Computed values

* TiCl$_2$(O$_2$CH) + Cl⁻ channel of DEA to gaseous TiCl$_3$(O$_2$CH): B2GP-PLYP-D3(BJ)//ωB97X-D3(BJ) (remark: not checked against measurements) thermodynamic threshold (T = 0 K) -0.12 eV
* the gas-phase dissociative electron attachment e⁻ + Mo(NtBu)2Br2 → Mo(NtBu)2Br⁻ + Br: r2SCAN-D4//ωB97X-D3(BJ) (remark: not checked against measurements) thermodynamic threshold (T = 0 K) 2.23 eV
* O⁻ + Ru channel in DEA to gaseous RuO: B2GP-PLYP-D3(BJ)//ωB97X-D3(BJ) (remark: not checked against measurements; an atom's spin-orbit lowering may be too small) thermodynamic threshold (T = 0 K) 3.58 eV
* gas-phase dissociative ionization e⁻ + RuCpMe(CO)2 → RuMe(CO)2⁺ + Cp + 2 e⁻: ωB97M-V//ωB97X-D3(BJ) (remark: not checked against measurements) thermodynamic threshold (T = 0 K) 11.32 eV